DFT results

Ac2 S7 Si2 (P2_1/c) was studied in HSE, where its calculated direct band gap equals 3.67 eV and its calculated SOC-corrected band gap equals 3.64 eV.
a S2 Sb3 Te2(401) slab (C2/m) was studied in r2SCAN+rVV10, where its E_surf equals 0.3 J/m².
a C1 Re4 Ta4(110) slab (P4/mmm) was studied in r²SCAN, where its work function equals 4.8 eV.
Zr3Ge2AsSeS2 (P4/nmm) was studied in r²SCAN, where its net magnetization equals 0.0 μ_B/atom.